rocksalt CaS (space group Fm-3m, cubic)
functional: r²SCAN, from the elastic constants
compressional wave speed in the polycrystal: 6.78 km s⁻¹
transverse elastic wave velocity vt of the polycrystalline material: 4.09 km s⁻¹
ΘD (elastic): 470 K

Sr3Al3N5 (space group P-1)
functional: Boltzmann equation in r²SCAN
relative coherence contribution to the lattice thermal conductivity at room temperature (BTE, r2SCAN): 7.00 %
ratio of maximum to minimum directional lattice thermal conductivity at room temperature from the Boltzmann transport equation with the r2SCAN functional: 1.36
300 K lattice thermal conductivity (LTC) in the lowest-κ direction from r2SCAN Boltzmann transport calculations: 4.74 W/(m·K)
mean relative phonon linewidth at room temperature (r2SCAN): 1.3 %
average lattice thermal conductivity at room temperature from the Boltzmann transport equation with r2SCAN: 5.39 W/(m·K)